Computed values

## CSe2 (space group Pa-3), at 0.5 GPa
r²SCAN+rVV10 results
lattice constant a: 6.939 Å
density: 3.379 g/cm³
mean distance to the nearest neighbour: 1.692 Å
shortest distance from C to its first shell of neighbours: 1.692 Å
longest distance from C to its first shell of neighbours: 1.692 Å
change in volume: -5.160 %